Compound  Symmetry  Case  Functional  Remark  Result  experiment
Cu3AsTe4  Pmn21  (010) surface, 14.3 Å film  GGA-PBEsol  -  mean density of states in a window of roughly ±0.2 eV centred on EF 0.500 states/eV per atom  -
trigonal MgSeTe2Zn2  P3m1  -  GGA-PBEsol  -  computed width of the largest electronic gap close to EF 0.515 eV; computed energy of the lowest unoccupied state relative to the highest occupied state 0.515 eV  -
HfS8Sn2Zr  -  (100)-oriented film, ~12 Å thick, outermost S replaced by Se  HSE  -  computed VBM–CBM gap 1.07 eV  -
tetragonal Ge2Ta3  P4/mbm  -  r²SCAN+SOC  -  E_f -0.33 eV per atom  -
rhombohedral CoNi2Sn4  R-3m  -  WC  -  mean density of states in a window of roughly ±0.4 eV centred on EF 0.569 states/eV per atom  -
orthorhombic F3IO  P2_12_12_1  tin substitutional on iodine, x_Sn = 25%  HSE06+D3(BJ)  -  computed width of the largest electronic gap close to EF 2.440 eV; computed energy of the lowest unoccupied state relative to the highest occupied state 1.915 eV; net magnetic moment of the simulation cell (spin only) 1 μ_B; maximum site-projected spin moment 0.197 μ_B  -
cubic AlMgScY  F-43m  -  GGA-PBEsol  -  bulk modulus 62 GPa  -
trigonal BaBi2O6  P-31m  (11-20) facet, d_slab = 11.2 Å  N12-SX  -  computed Eg (direct) 2.821 eV  bulk BaBi2O6 (P-31m): optical gap 1.93 eV (diffuse reflectance)
rhombohedral PTeY2  R-3m  -  GGA-PBEsol  -  second-order elastic constant C33 126.4 GPa; second-order elastic constant C44 65.49 GPa; Voigt-Reuss-Hill Poisson ratio ν_VRH 0.241  -
monoclinic Cd2S5SeZn4  Pm  aluminum substitutional on cadmium (next to 3 S and 1 Se), on 1 of 4 sublattice sites  HSE  doubtful: it includes the strain energy of another functional's geometry  substitution energy 0.86 eV  -
tetragonal Cl4IRb5  I4/mmm  -  SG4  -  hole effective mass (harmonic mean over directions) 1.072 m0  -
orthorhombic As2La4STe  Imma  -  r²SCAN  -  mean density of states in a window of roughly ±0.4 eV centred on EF 0.418 states/eV per atom  -
IrRhSi2Zn4  -  (11-20)-oriented film, ~8 Å thick, outermost Ir replaced by Co  HSE  -  E_vac − EF 4.89 eV  -
triclinic Mo3Se5Te3Ti  P1  neutral interstitial selenium, supercell size: 24 atoms  HISS  -  mean density of states in a window of roughly ±0.4 eV centred on EF 0.228 states/eV per atom  -
tetragonal CaCu2Zr  P4/mmm  -  HSE  -  mean density of states in a window of roughly ±0.4 eV centred on EF 0.686 states/eV per atom  -
tetragonal AlRh5Ti4  P4/mmm  (110) facet, d_slab = 8.2 Å  PET-OMAD-S (machine-learned potential)  -  γ_surf 2.00 J/m^2  -